DFT-PBEsol gives La2NiZnAs4 [P-4m2] (at 4 GPa) a density of states within about 0.2 eV of the Fermi level of 0.280 states/eV per atom. DFT-r2SCAN predicts that Na4LiCoO4 [Pmn2_1] has a largest spin moment on one atom of 2.860 μB.